Computed values

r²SCAN+U predicts that Na3Dy4BiCu24O32 (space group Im-3) (remark: 4f moments left out; the magnetic order is undecided) has a total magnetic moment per atom of 0.01 μB/atom.

r2SCAN gives Al1 Be1 N5 Si2 Zn1 (space group P1) a total magnetic moment per atom of 0.00 μB/atom.

r²SCAN+rVV10 gives B3 Cl3 N3 Sb1 (space group P21) a total magnetic moment per atom of 0.00 μB/atom.

r2SCAN predicts that Ba4PtO6 (space group R-3c) has a total magnetic moment per atom of 0.00 μB/atom.

HSE06 gives Be3 La6 O24 Sc4 Si3 (space group I-43d) a total magnetic moment per atom of 0.00 μB/atom.

r2SCAN predicts that SrLaAlZrO6 (space group R3) has a total magnetic moment per atom of 0.00 μB/atom.

r²SCAN+rVV10 gives F6 O2 Sb1 V1 (space group Amm2) a total magnetic moment per atom of 0.00 μB/atom.

HSE06 gives Al1 As1 Mg1 Te1 (space group Pca21) a total magnetic moment per atom of 0.00 μB/atom.

r2SCAN gives Ca1 H1 N3 Zr3 (space group Pm-3m) (remark: the magnetic order is undecided) a total magnetic moment per atom of 0.13 μB/atom.

r²SCAN+rVV10 gives ottemannite tin sesquisulfide (space group Pnma) a total magnetic moment per atom of 0.00 μB/atom.

r2SCAN predicts that Ba2 Li1 Sn1 (space group Pnma) has a total magnetic moment per atom of 0.00 μB/atom.

r2SCAN predicts that Au1 Ta4 Te1 W2 (space group Cmcm) has a total magnetic moment per atom of 0.00 μB/atom.

r²SCAN+rVV10 predicts that Mo1 S1 Ta1 (space group P4/nmm) has a total magnetic moment per atom of 0.00 μB/atom.

r2SCAN gives zircon-type yttrium orthovanadate a total magnetic moment per atom of 0.00 μB/atom.

r2SCAN predicts that Ti7V2Os8Si2 (space group I4/mmm) has a total magnetic moment per atom of 0.00 μB/atom.

r²SCAN+D4 gives Ga4 Sb3 Se4 (space group P312) a total magnetic moment per atom of 0.00 μB/atom.

r2SCAN predicts that Al3 La2 Ni7 (space group P2/m) has a total magnetic moment per atom of 0.00 μB/atom.

rev-vdW-DF2 gives Bi2SeS2 (space group P321) a total magnetic moment per atom of 0.00 μB/atom.

r²SCAN+rVV10 predicts that Bi1 I1 Sr2 (space group I41/amd) has a total magnetic moment per atom of 0.00 μB/atom.

r2SCAN predicts that TlTiTe2 (space group P-3m1) (remark: the magnetic order is undecided) has a total magnetic moment per atom of 0.00 μB/atom.

r²SCAN+rVV10 predicts that Cd2 Se3 Zn1 (space group Imm2) has a total magnetic moment per atom of 0.00 μB/atom.

r²SCANh gives SrAg7FeV7F48 (space group C2/m) (remark: the magnetic order is undecided) a total magnetic moment per atom of 0.06 μB/atom.

r²SCAN+rVV10 gives RbErZnSe3 (space group Cmcm) (remark: 4f moments left out) a total magnetic moment per atom of 0.00 μB/atom.

r2SCAN gives N4 Sr1 Y2 Zr1 (space group Cmmm) a total magnetic moment per atom of 0.00 μB/atom.

r2SCAN predicts that Zr9N11 (space group P2/m) has a total magnetic moment per atom of 0.00 μB/atom.

HSE06 predicts that B4SbAs3 (space group Pmn21) has a total magnetic moment per atom of 0.00 μB/atom.

HSE06 predicts that Ni6GeSe2 (space group P-62m) has a total magnetic moment per atom of 0.21 μB/atom.

r2SCAN gives Zr6CoAu2 (space group P-62m) a total magnetic moment per atom of 0.00 μB/atom.

r2SCAN predicts that C2AS (space group P212121) has a total magnetic moment per atom of 0.00 μB/atom.

r2SCAN predicts that O6 Te1 Ti1 Zn1 (space group P321) has a total magnetic moment per atom of 0.00 μB/atom.

r2SCAN gives Cr7C5 (space group C2/m) a total magnetic moment per atom of 0.00 μB/atom.

r²SCAN+U gives Cu1 Li1 O2 (space group P-1) a total magnetic moment per atom of 0.00 μB/atom.